DFT results

Al2O3 (R-3c, rhombohedral), cleavage along a (01-12) plane doped with Ca at Al sites, corundum-type structure, 2.05 Ca per nm² or 1 per 2 primitive cells of the plane, neutral cell, cut between atomic planes 1.35 Å apart, with O outermost on both sides by r2SCAN (remark: on a k-mesh that may miss the band edges) -> computed bandgap after rigid cleavage with the two halves far apart 0.11 eV
GaAs (F-43m, cubic), ordered alloy with Al substituting for 1 of 8 Ga atoms, neutral Ga7AlAs8 cell of symmetry F-43m, in shear on (111) along [11-2], other stresses relaxed by HSE06 on r²SCAN geometries (remark: on a coarse k-mesh that may miss the band edges) -> energy gap Eg at the strain where the r2SCAN stress is largest (top of the filled states to bottom of the empty states, vanishing if the solute adds free electrons or holes) 0.00 eV
GaN (P6_3mc, hexagonal), cleavage along a (10-10) plane doped with Sc at Ga sites, wurtzite structure, 1.51 Sc per nm² or 1 per 4 primitive cells of the plane, neutral cell, cut between atomic planes 1.84 Å apart, with Ga and N outermost on both sides, with Sc in the crystal before cleaving by r2SCAN (remark: on a k-mesh that may miss the band edges) -> computed bandgap with any defect states taken into account 2.40 eV